First-principles data

r²SCAN+D3(BJ)-ATM predicts that Ag<sub>2</sub>HgGeSe<sub>2</sub>Te<sub>2</sub> in Fmm2 has a formation energy of -0.16 eV per atom.
DFT (LDA) predicts that InFeF<sub>6</sub> in P-1 (remark: doubtful: it includes the strain energy of another functional's geometry) has a formation energy of -2.46 eV per atom.
vdW-DF-cx gives Hf<sub>6</sub>Ag<sub>5</sub>Au in Cmm2 (remark: doubtful: it includes the strain energy of another functional's geometry) a formation energy of -0.22 eV per atom.
DFT (r2SCAN) gives Cu<sub>2</sub>CaSiS<sub>3</sub>Se in Cm a formation energy of -0.97 eV per atom.
hybrid DFT (HSE06) gives Hf<sub>4</sub>IrAu in P4/mmm a formation energy of -0.60 eV per atom.
DFT (r2SCAN) gives TiTaMo<sub>4</sub> in Cmmm a formation energy of -0.18 eV per atom.
DFT (PBEsol) gives In<sub>2</sub>Ga<sub>4</sub>PSb<sub>5</sub> in P3m1 a formation energy of -0.10 eV per atom.
MACE-MPA-0 (machine-learned potential) gives Cu<sub>3</sub>Si in Pmmm a formation energy of 0.00 eV per atom. In experiments on Cu3Si (phase not stated), the formation enthalpy is -13.6 kJ/mol.
DFT (PBEsol) gives In<sub>2</sub>Al<sub>3</sub>As<sub>3</sub>P<sub>2</sub> in R3m a formation energy of -0.36 eV per atom.
DFT (r2SCAN) gives Ba<sub>4</sub>Ga<sub>4</sub>AlSi<sub>3</sub> in I-42m a formation energy of -0.35 eV per atom.
DFT (PBEsol) predicts that Ca<sub>2</sub>Al<sub>2</sub>O<sub>5</sub> in Fmmm has a formation energy of -3.08 eV per atom. As measured, Ca2Al2O5 (phase not stated) has a formation enthalpy of -704 kcal/mol (298 K).
MACE-MPA-0 (machine-learned potential) gives LaSn in Cmcm a formation energy of -0.82 eV per atom.
hybrid DFT (HSE06) gives V<sub>2</sub>WTi<sub>2</sub> in R-3m (remark: doubtful: it includes the strain energy of another functional's geometry) a formation energy of 0.05 eV per atom.
DFT (PBEsol) predicts that chalcopyrite AgInTe<sub>2</sub> has a formation energy of -0.22 eV per atom. When it is measured, the formation enthalpy is -123 kJ/mol.
DFT (LDA) predicts that ordered InP<sub>0.4</sub>Sb<sub>0.6</sub> in I-4m2 has a formation energy of -0.11 eV per atom.
DFT (PBEsol) predicts that PdPtGe in P6<sub>3</sub>mc has a formation energy of -0.48 eV per atom.
MACE-MPA-0+D3(BJ) (machine-learned potential) gives Ti<sub>3</sub>SnO<sub>8</sub> in Immm a formation energy of -2.87 eV per atom.
hybrid DFT (HSE06) gives LaAuZnSb2 in P3m1 a formation energy of -0.71 eV per atom.
optPBE-vdW predicts that Zr<sub>4</sub>Ru in I4/m has a formation energy of -0.27 eV per atom.
vdW-DF3-opt1 gives Ba<sub>2</sub>Cd<sub>3</sub>AuGe<sub>4</sub> in C222 a formation energy of -0.45 eV per atom.
DFT (PBEsol) predicts that TiN in P63/mmc has a formation energy of -1.81 eV per atom. Experiment gives TiN (rock-salt (B1), Fm-3m) a formation enthalpy of -338 kJ/mol (293 K).
TPSS gives Ag<sub>2</sub>AuTlTiO<sub>4</sub> in P-42m a formation energy of -0.81 eV per atom.
PET-MAD-S 1.6 (machine-learned potential) predicts that Ti<sub>3</sub>SnN<sub>2</sub> in P6<sub>3</sub>/mmc has a formation energy of -1.47 eV per atom.
DFT (PBEsol) predicts that NbGa in Cmmm has a formation energy of -0.29 eV per atom.